First-principles data

Cd₂ZnO₃ (P-3m1, No. 164) was studied in PBEsol, where its average DOS within approximately ±0.2 eV of the Fermi level equals 0.210 states/eV per atom. CuZrF6 (I4/m) was studied in rev-vdW-DF2, where its magnetization M equals 0.12 Bohr magnetons per atom. TiNi₃Au₂ (Cmmm, No. 65) was studied in LDA, where its calculated band gap equals 0.00 eV. Nb₄W₂Si₃Ge (Cm, No. 8) was studied in PET-MAD-S 1.6 (machine-learned potential), where its E_f equals -0.46 eV atom⁻¹. Within PBEsol+D3, Li2HgSiS2Se2 (Ama2) (remark: doubtful: it includes the strain energy of another functional's geometry) is found to have an E_f of -0.86 eV atom⁻¹. MgZn₂O₃ (P3m1, No. 156) (+2.4% uniaxial strain along [11-20]) was studied in r2SCAN+D3(BJ), where its atomic volume equals 11.7 Å^3/atom. Pb₂Hf₇O₁₆ (R-3, No. 148) (+1.8% shear strain between [1-100] and [0001]) was studied in PET-MAD-S 1.6 (machine-learned potential), where its strain energy E_s equals 1.162 meV per atom and its shear stress equals 1.659 GPa. Within r2SCAN, Na₂CdSnCl₆ (R3, No. 146) is found to have a calculated band gap of 3.15 eV.